[PET-MAD-S 1.6 (machine-learned potential)] Ag1 As2 Au1 Ca2 in P6̄m2, No. 187: elastic constant C44 = 24.06 GPa, Poisson's ratio (Hill average) = 0.286, longitudinal speed of sound in a polycrystal = 3.909 km/s, transverse speed of sound in a polycrystal = 2.139 km/s, elastic Debye temperature = 251.9 K
[PET-OMat-S (machine-learned potential)] Mg1 Ni2 Ta1 in P4/mmm, No. 123: elastic constant C44 = 49.40 GPa, Poisson's ratio (Hill average) = 0.305, longitudinal speed of sound in a polycrystal = 4.264 km/s, transverse speed of sound in a polycrystal = 2.259 km/s, elastic Debye temperature = 304.8 K
[MACE-MPA-0 (machine-learned potential)] Ge2 Mg1 Pd1 Sr1 in I4̄m2, No. 119: elastic constant C44 = 41.59 GPa, Poisson's ratio (Hill average) = 0.260, longitudinal speed of sound in a polycrystal = 4.326 km/s, transverse speed of sound in a polycrystal = 2.463 km/s, elastic Debye temperature = 293.9 K
[MACE-MPA-0 (machine-learned potential)] Rh2Ni in P-3m1: elastic constant C44 = 112.1 GPa, Poisson's ratio (Hill average) = 0.290, longitudinal speed of sound in a polycrystal = 6.125 km/s, transverse speed of sound in a polycrystal = 3.333 km/s, elastic Debye temperature = 467.6 K
[MACE-MPA-0 (machine-learned potential)] AlB3P2As2 in P3m1 (remark: doubtful: it relaxed to a cell whose proportions differ from the given one's by over 8%): elastic constant C44 = 37.80 GPa, Poisson's ratio (Hill average) = 0.321, Vickers hardness (empirical estimate) = 6.302 GPa, longitudinal speed of sound in a polycrystal = 6.375 km/s, transverse speed of sound in a polycrystal = 3.274 km/s, elastic Debye temperature = 448.1 K
[DFT (PBEsol)] Fe2 In1 Nb1 in Fm3̄m, No. 225: elastic constant C44 = 109.7 GPa, Poisson's ratio (Hill average) = 0.289, longitudinal speed of sound in a polycrystal = 6.067 km/s, transverse speed of sound in a polycrystal = 3.305 km/s, elastic Debye temperature = 456.9 K
[SevenNet-l3i5 (machine-learned potential)] B3 C1 Ga4 V8 in R3m, No. 160: elastic constant C44 = 55.68 GPa, highest zone-centre vibration of the computed cell = 681.2 cm⁻¹, energy of mixing from V2GaC and V2GaB in the R3m structure = -1.407 meV/atom, Poisson's ratio (Hill average) = 0.357, longitudinal speed of sound in a polycrystal = 5.646 km/s, transverse speed of sound in a polycrystal = 2.659 km/s
[PET-OMat-S (machine-learned potential)] C1 Sc4 Se3 in I4/mmm, No. 139: elastic constant C44 = 38.02 GPa, highest zone-centre vibration of the computed cell = 548.1 cm⁻¹, Poisson's ratio (Hill average) = 0.248, longitudinal speed of sound in a polycrystal = 5.668 km/s, transverse speed of sound in a polycrystal = 3.282 km/s, elastic Debye temperature = 406.5 K
[SevenNet-l3i5 (machine-learned potential)] Co2Cu3Al2 in R3m: elastic constant C44 = 53.54 GPa, Poisson's ratio (Hill average) = 0.363, longitudinal speed of sound in a polycrystal = 5.908 km/s, transverse speed of sound in a polycrystal = 2.739 km/s, elastic Debye temperature = 395.4 K
[PET-OMat-S (machine-learned potential)] Ag1 Au3 Sn3 in R3̄, No. 148: elastic constant C44 = 7.24 GPa, Poisson's ratio (Hill average) = 0.413, longitudinal speed of sound in a polycrystal = 2.522 km/s, transverse speed of sound in a polycrystal = 0.970 km/s, elastic Debye temperature = 112.7 K
[PBEsol+D3] H3SeBr in R3m (remark: doubtful: it relaxed to a cell whose proportions differ from the given one's by over 8%): elastic constant C44 = 11.78 GPa, Poisson's ratio (Hill average) = 0.314
[r2SCAN+D3(BJ)] BiBr3 in R-3: elastic constant C44 = 4.84 GPa, Poisson's ratio (Hill average) = 0.278
[PET-MAD-S 1.6 (machine-learned potential)] Ga1 Ti1 Zn1 Zr1 in I4̄m2, No. 119: elastic constant C44 = 83.42 GPa, Poisson's ratio (Hill average) = 0.281, longitudinal speed of sound in a polycrystal = 5.132 km/s, transverse speed of sound in a polycrystal = 2.831 km/s, elastic Debye temperature = 365.9 K
[Hartree-Fock] Al1 S3 Si1 in P3̄1m, No. 162: elastic constant C44 = 44.35 GPa, highest zone-centre vibration of the computed cell = 564.2 cm⁻¹, Poisson's ratio (Hill average) = 0.237, longitudinal speed of sound in a polycrystal = 7.816 km/s, transverse speed of sound in a polycrystal = 4.590 km/s, elastic Debye temperature = 557.7 K
[PET-MAD-S 1.6 (machine-learned potential)] Ag1 Ga2 Pt2 in P4/mbm, No. 127: elastic constant C44 = 32.44 GPa, Poisson's ratio (Hill average) = 0.371, longitudinal speed of sound in a polycrystal = 3.795 km/s, transverse speed of sound in a polycrystal = 1.717 km/s, elastic Debye temperature = 229.7 K
[MACE-MPA-0 (machine-learned potential)] Cs1 I1 O6 Pd1 in P312, No. 149: elastic constant C44 = 4.94 GPa, Poisson's ratio (Hill average) = 0.326, longitudinal speed of sound in a polycrystal = 3.350 km/s, transverse speed of sound in a polycrystal = 1.703 km/s, elastic Debye temperature = 214.9 K